Calculated properties

PBEsol+D3(BJ) run on Hg2Zn5Se2Te5 in P1, no. 1, bismuth on the mercury site (Bi_Hg) (next to 4 Te), 1/4 substitution (remark: doubtful: it includes the strain energy of another functional's geometry) finished: substitutional energy = 1.31 eV
LDA run on rhombohedral bismuth triselenide in R-3m, no. 166, rhenium on the bismuth site (Re_Bi), 1/14 substitution (remark: doubtful: it includes the strain energy of another functional's geometry) finished: substitutional energy = 2.90 eV
HSE06 run on palladium ditelluride (PdTe2) in P-3m1, no. 164, zirconium on the palladium site (Zr_Pd), 1/9 substitution (remark: doubtful: it includes the strain energy of another functional's geometry) finished: substitutional energy = -0.47 eV
MACE-MPA-0+D3(BJ) (machine-learned potential) run on SrGa4O7 in C2/c, Ca substituting for Ga (site 2 of 2), 1 in 8 finished: substitutional energy = -0.07 eV
SevenNet-l3i5 (machine-learned potential) run on Pb3HfZr2O9 in P3m1, no. 156, bismuth on the lead site (Bi_Pb) (site 3 of 3), 1/9 substitution finished: substitutional energy = 0.79 eV
PBEsol+D3 run on Ga6AlP6As in R3m, no. 160, indium on the gallium site (In_Ga) (site 3 of 6), 1/18 substitution (remark: doubtful: it includes the strain energy of another functional's geometry) finished: substitutional energy = 0.38 eV
optB88-vdW run on Pd3S4 in Fd-3m, no. 227, selenium on the sulfur site (Se_S), 1/32 substitution (remark: doubtful: it includes the strain energy of another functional's geometry) finished: substitutional energy = 0.26 eV
HSE06 run on ScCuOS in R-3m, Se substituting for O, 1 in 8 (remark: doubtful: it includes the strain energy of another functional's geometry) finished: substitutional energy = 4.90 eV
HSE06 run on manganese(II) selenide (MnSe) in Pmm2, no. 25, gallium on the manganese site (Ga_Mn) (7-fold site), 1/12 substitution (remark: doubtful: it includes the strain energy of another functional's geometry) finished: substitutional energy = 2.39 eV
GAM run on HfWSi in Pnma, no. 62, gallium on the silicon site (Ga_Si), 1/8 substitution (remark: doubtful: it includes the strain energy of another functional's geometry) finished: substitutional energy = 1.49 eV
r²SCAN+SOC run on SnGe in P-1, Sb substituting for Sn (site 2 of 3), 1 in 12 (remark: doubtful: it includes the strain energy of another functional's geometry) finished: substitutional energy = 0.49 eV
HSE06 run on AgSn2Bi in P21/m, no. 11, antimony on the tin site (Sb_Sn), 1/12 substitution finished: substitutional energy = 0.04 eV
PET-OMat-S (machine-learned potential) run on La5Y3S8 in R-3m, no. 166, strontium on the lanthanum site (Sr_La) (site 1 of 3), 1/10 substitution finished: substitutional energy = 0.35 eV
r²SCAN+SOC run on MgCd3Te4 in Amm2, no. 38, sulfur on the tellurium site (S_Te) (next to 2 Cd and 2 Mg), 1/16 substitution (remark: doubtful: it includes the strain energy of another functional's geometry) finished: substitutional energy = -0.61 eV
r²SCAN+D3(BJ) run on chalcostibite copper antimony disulphide in Pnma, no. 62, gold on the copper site (Au_Cu), 1/8 substitution finished: substitutional energy = 1.09 eV
r²SCAN run on Cd3Zn5S5Se3 in Cm, no. 8, bromine on the selenium site (Br_Se) (next to 2 Cd and 2 Zn), 1/6 substitution finished: substitutional energy = 1.39 eV
PBEsol run on TiAl3-type VPt3, copper on the platinum site (Cu_Pt) (site 2 of 2), 1/24 substitution finished: substitutional energy = 0.46 eV
MS2 run on Ca3GeS4 in Pmm2, no. 25, tellurium on the sulfur site (Te_S) (next to 2 Ca and 4 Ge), 1/16 substitution (remark: doubtful: it includes the strain energy of another functional's geometry) finished: substitutional energy = 0.86 eV
HSE06 run on infinite-layer SrCuO2 in P4/mmm, no. 123, tellurium on the copper site (Te_Cu), 1/8 substitution finished: substitutional energy = -0.38 eV
vdW-DF3-opt2 run on Sc3In3AlN7 in R3m, no. 160, yttrium on the scandium site (Y_Sc) (site 1 of 3), 1/9 substitution (remark: doubtful: it includes the strain energy of another functional's geometry) finished: substitutional energy = 0.81 eV
PET-OMat-S (machine-learned potential) run on K2HgGeSe4 in I-42m, no. 121, sulfur on the selenium site (S_Se), 1/16 substitution finished: substitutional energy = -0.04 eV
vdW-DF2 run on Pb4SnSTe4 in Cm, no. 8, arsenic on the tellurium site (As_Te) (site 4 of 4), 1/12 substitution finished: substitutional energy = 1.34 eV
PET-MAD-S 1.6 (machine-learned potential) run on dimanganese boride (Mn2B) in I4/mcm, no. 140, sulfur on the boron site (S_B), 1/8 substitution finished: substitutional energy = 1.70 eV
r²SCAN+SOC run on Hf3Ge2 in P4/mbm, no. 127, strontium on the hafnium site (Sr_Hf) (4-fold site), 1/18 substitution (remark: doubtful: it includes the strain energy of another functional's geometry) finished: substitutional energy = 3.09 eV
r²SCAN+D3(BJ)-ATM run on davemaoite (monocalcium silicate) in Pm-3m, no. 221, rhenium on the silicon site (Re_Si), 1/8 substitution finished: substitutional energy = 5.66 eV
r²SCAN run on InGaAlSb3 in Amm2, no. 38, zinc on the aluminum site (Zn_Al), 1/4 substitution finished: substitutional energy = 0.07 eV
PET-OMat-S (machine-learned potential) run on Pd3Ge4 in R-3m, no. 166, cadmium on the palladium site (Cd_Pd) (next to 7 Ge and 1 Pd), 1/12 substitution finished: substitutional energy = 1.52 eV
r²SCAN+rVV10 run on ScAlO3 perovskite in Pnma, Mn substituting for Al, 1 in 8 finished: substitutional energy = 3.53 eV
PBEsol run on magnesium aluminum oxide (MgAl2O4) in I41/amd, no. 141, gold on the aluminum site (Au_Al), 1/8 substitution finished: substitutional energy = 9.24 eV
PBEsol run on SrCu2SiS4 in I-42m, no. 121, germanium on the silicon site (Ge_Si), 1/4 substitution finished: substitutional energy = 1.04 eV
MS1 run on BaAu2SiSe4 in I222, no. 23, antimony on the silicon site (Sb_Si), 1/4 substitution (remark: doubtful: it includes the strain energy of another functional's geometry) finished: substitutional energy = 1.56 eV
r²SCAN run on MgHg3Te4 in P-43m, no. 215, gallium on the mercury site (Ga_Hg), 1/12 substitution (remark: doubtful) finished: substitutional energy = -0.04 eV